First-principles data

| Formula | Space group | Case | Functional | Remark | Result |
|---|---|---|---|---|---|
| TiNb2Ru3 (110) | P4/mmm, no. 123 | film 4.3 angstroms in thickness | DFT-r2SCAN | - | surface energy σ 2.28 J/m2 |
| Ga3Al5P2As6 | R3m, no. 160 | point defect Mg_Al (site 4 of 5), 1/15 substitution | DFT-PBEsol | - | energy of substitution 0.87 eV |
| CuZn2GaSe4 | R3m, no. 160 | point defect Va_Zn⁰ (site 2 of 2), 32 atoms per supercell | DFT (LDA) | doubtful: the average over energy may be far from the value at the Fermi level itself, and can even change the other way | N(E) within ~0.4 eV of E_F 0.181 states/eV per atom |
| Fe5Co4Ni | P4/m | (110) surface, 8.8 Å film | DFT-HSE06 | - | N(E) within ~0.2 eV of E_F 0.228 states/eV per atom; spin polarization ratio near the Fermi energy 10.44 %; highest spin moment of any atom 3.423 Bohr magnetons |
| Sc3URe8 | P3m1, no. 156 | - | DFT (LDA) | doubtful: it includes the strain energy of another functional's geometry | formation energy -0.17 eV/atom |
| CrCo7 | Fm-3m | neutral Co vacancy (next to 12 Co), 32-atom cell | PBEsol+DMFT | - | largest long-lived d-shell local moment in the paramagnetic state 1.209 Bohr magnetons; maximum short-time (τ = 0) d-shell moment 2.464 Bohr magnetons |
| copper germanium selenide | P31m, no. 157 | point defect Bi_Ge, 1/6 substitution | DFT-HSE06 | - | energy of substitution 0.01 eV |
| RhBi4 | P4/nbm | (110) surface, 6.6 Å film | DFT-HSE06 | doubtful: it includes the strain energy of another functional's geometry | surface energy σ 0.44 J/m2 |